{"formula": "zircon (ZrSiO4)", "case": "F on the O site neighboring Al on the Si site", "xc": "HSE06", "remark": "shallow levels aren't counted", "highest stable charge state q_max [e]": 1, "lowest stable charge state q_min [e]": -1}
{"formula": "Cd2Sn2SbP3", "sg": "C2", "case": "(2 0 -1) surface, terminated by half a plane of P, with Cd beneath, from the bulk band edges", "xc": "r2SCAN+rVV10", "valence band maximum below the vacuum level [eV]": 5.0}
{"formula": "PdSe", "sg": "P4_2/mbc", "case": "hole trapped by its own lattice distortion", "xc": "r2SCAN", "remark": "no self-trapped carrier was found", "trapping energy E_trap [eV]": 0.00}
{"formula": "wurtzite-derived Mg2SbN3", "case": "N interstitial", "xc": "HSE06", "remark": "further charges may be stable", "(0/-) CTL above the VBM [eV]": 2.29, "(0/-) CTL below the CBM [eV]": 0.41}
{"formula": "sinoite (Si2N2O)", "case": "Si vacancy neighboring F on the O site", "xc": "r2SCAN", "remark": "v_Si(-3) may not be converged; v_Si can rearrange into a lower defect", "complex binding energy for F_O^{+} + V_Si^{3-} ⇌ (F_O-V_Si)^{2-} (positive = bound) [eV]": 4.68}
{"formula": "corundum Al2O3", "case": "interstitial Li diffusion, q=+1", "xc": "RPA+ on HSE06's orbitals", "remark": "this method missed its lab check", "E_mig (within the (0 0 1) plane) [eV]": 2.70}
{"formula": "Ba2B4Se13", "sg": "P2_1/c", "case": "Br on the Se site, site 4e at 0.46 0.23 0.94", "xc": "r2SCAN with HSE06 band edges", "number of unpaired electrons (q = +1)": 0.00, "number of unpaired electrons (q = 0)": 1, "number of unpaired electrons (q = -1)": 0.00}
{"formula": "Ti2Pt2SnSi", "sg": "Pm", "case": "As on the Si site, site 1b at 0.62 0.5 0.37", "xc": "HSE06", "remark": "further charges may be stable", "(+/0) CTL above the VBM [eV]": 1.16, "(+/0) CTL below the CBM [eV]": 0.28}
{"formula": "Zr2Si0.75Ir0.25", "sg": "I4/mcm", "case": "random substitutional alloy", "xc": "r2SCAN", "average Zr–Si bond length [angstrom]": 2.82, "average Zr–Ir bond length [angstrom]": 2.83, "mean separation between nearest-neighbor silicon atoms [angstrom]": 2.69, "average Si–Ir bond length [angstrom]": 2.68, "mean separation between nearest-neighbor iridium atoms [angstrom]": 2.68}
{"formula": "paralaurionite (Pb(OH)Cl)", "case": "H vacancy, in the growth that favours it most", "xc": "r2SCAN+rVV10 with HSE06 band edges", "remark": "further charges may be stable", "defect formation energy at the valence band maximum (q = 0) [eV]": 1.32, "defect formation energy at the valence band maximum (q = -1) [eV]": 2.20}
{"formula": "GeSiO4", "sg": "P3121", "case": "N on O's site, site 6c at 0.13 0.72 0.79, in the growth that favours it most", "xc": "r2SCAN with HSE06 band edges", "defect formation energy at the valence band maximum (q = +1) [eV]": 1.77, "defect formation energy at the valence band maximum (q = 0) [eV]": 3.17, "defect formation energy at the valence band maximum (q = -1) [eV]": 6.73}
{"formula": "AgCuHgSiSe4", "sg": "I-4", "case": "Ag on Hg's site, in the growth that favours it most", "xc": "r2SCAN with HSE06 band edges", "defect formation energy at mid-gap [eV]": 0.33}
{"formula": "Hg2SnSiP4", "sg": "I-4", "case": "(110) surface, ending in P over HgSn, from the bulk band edges", "xc": "r2SCAN", "valence band maximum below the vacuum level [eV]": 5.2}
{"formula": "pyrite-type ZnS2", "case": "(1 0 0) surface, S-terminated, with Zn beneath, from the bulk band edges", "xc": "HSE06", "valence band maximum below the vacuum level [eV]": 5.7}
{"formula": "HgBeS2", "sg": "Pna2_1", "case": "Hg vacancy", "xc": "HSE06", "(2+/2-) CTL above the VBM [eV]": 0.84, "(2+/2-) CTL below the CBM [eV]": 1.74}
{"formula": "LaMg2", "sg": "P6_3/mmc", "case": "(10-11) surface, terminated by half a plane of Mg, with Mg beneath", "xc": "r2SCAN", "workfunction [eV]": 3.5}
{"formula": "Sr2Hf3O8", "sg": "C2/m", "case": "Li on Sr's site", "xc": "r2SCAN with HSE06 band edges", "luminescence band width at 300 K for capture of an electron by the defect with charge 0 [eV]": 0.70}
{"formula": "6-MnP4", "sg": "P-1", "case": "(0 1 0) surface, terminated by half a plane of P, with P beneath, from the bulk band edges", "xc": "HSE06", "valence band maximum below the vacuum level [eV]": 5.9}
{"formula": "Cr5Se8", "sg": "C2/m", "case": "(1 0 0) surface, Se-terminated, with Cr beneath", "xc": "r2SCAN", "workfunction [eV]": 5.7}
{"formula": "Hf4C3O", "sg": "Cmmm", "xc": "r2SCAN", "E_f [eV atom⁻¹]": -1.5}
{"formula": "Sr2MgReO6", "sg": "I4/m", "case": "(001) surface, ending in MgReO4 over Sr2O2", "xc": "r2SCAN", "workfunction [eV]": 3.6}
{"formula": "samsonite (Ag4MnSb2S6)", "case": "(0 0 1) surface, S-terminated, with Sb beneath", "xc": "r2SCAN", "surface energy γ [J/m²]": 0.3}
{"formula": "Nb6Ni16Si7", "sg": "Fm-3m", "case": "(1 0 0) surface, terminated by half a plane of Si, with Nb beneath", "xc": "r2SCAN", "workfunction [eV]": 4.9}
{"formula": "ZnSi(As0.8905P0.1095)2", "sg": "I-42d", "case": "random substitutional alloy", "xc": "r2SCAN", "average volume per atom [Å3/atom]": 21}